DFT results

r²SCAN gives Co diffusion by exchange with a vacancy in iridium monosilicide [Pnma, #62] (on Ir's site, paired with a vacancy of Ir, axes b < a < c) a cobalt Bader net charge in the minimum-energy state of -0.04 e, a μ(Co) in the lowest-energy state of 1.04 μ_B, a ground-state relaxation volume of -7.5 Å^3, a shortest Co–Si interatomic distance in the most stable configuration of 2.37 Å and a shortest Co–Ir interatomic distance in the most stable configuration of 2.77 Å.
r²SCAN predicts that Co_i in a-SiCN:H ([H] = 21 at.%) (charge -1, mean over cells' lowest sites) (remark: the glass is a bond-switching model; the guest binds to a flaw of the glass in some cells) has a QTAIM charge of Co of 0.03 e and a N↑ − N↓ of 1 μ_B.
r2SCAN on r2SCAN+rVV10 geometries predicts that a surface Co atom (bonded to 9 Co, and to Se of the adsorbate; 0.1 Å above the adsorbate-free surface's top heavy atom; one of 3 alike) beside reacted H2Se (split into Se (on Co) and 2 × H (on Co)) on bare Co(0001) (coverage 1.19 per nm²) (remark: other products may be lower) has a net Bader charge of the cobalt atom in the ground state of 0.06 e, a QTAIM charge of Co in the presence of the core hole, including the hole's charge of -0.06 e, an on-site spin magnetic moment μs of Co (ground state, no core hole) of 1.76 μ_B and a spin moment on the cobalt atom in the core-hole final state of 0.43 μ_B.
r²SCAN gives Co_{Si} in titanium monosilicide [Pnma, #62] a q_Bader(Co) of -1.32 e, a local magnetic moment on Co of 1.10 μ_B, a defect relaxation volume of 0.0 Å^3, a nearest Co–Si separation of 2.31 Å and a nearest Co–Ti separation of 2.50 Å.
r²SCAN predicts that an extra Co atom in phosphosilicate glass with one P to eight Si (charge +1, mean over cells) (remark: the glass is a bond-switching model) has a Bader charge of Co in the initial state of the migration of 0.82 e, a net spin moment at the start of migration of 2 μ_B, a nearest-neighbor distance of Co in the initial state of migration of 1.96 Å and a strain energy of the glass in the initial state of migration of 0.54 eV.
r2SCAN on r2SCAN+rVV10 geometries predicts that a Co atom (bonded to 7 C) of intact adsorbed CoCp(CO)2 on fluorinated (1̄11) surface of monoclinic HfO₂ with 18.3 F atoms per nm² (coverage 0.76 per nm²) (remark: the surface is metastable, as it has a lower form; a bond of the surface opens) has a net Bader charge of the cobalt atom in the ground state of 0.61 e, a QTAIM charge of Co in the presence of the core hole, including the hole's charge of 0.48 e and an adsorbate's uptake of Bader electrons in response to core ionisation (overstates the charge transfer) of 0.08.
r²SCAN gives interstitially incorporated Co in amorphous WO₃ (charge +2, mean over cells) (remark: a learned potential made the glass) a Bader charge of Co in the initial state of the migration of 1.51 e, a net spin moment at the start of migration of 3 μ_B, a nearest-neighbor distance of Co in the initial state of migration of 1.96 Å and a strain energy of the glass in the initial state of migration of 1.84 eV.
r²SCAN gives an extra cobalt atom in compacted amorphous SiO₂ (charge +1, mean over cells) (remark: the glass is a bond-switching model) a Bader charge of cobalt (Co) at the saddle point of the diffusion hop of 0.82 e, a net spin moment at the transition state of migration of 2 μ_B, a distance from Co to its nearest atom at the transition state of migration of 2.06 Å and a deformation energy of the glass at the diffusion transition state of 0.48 eV.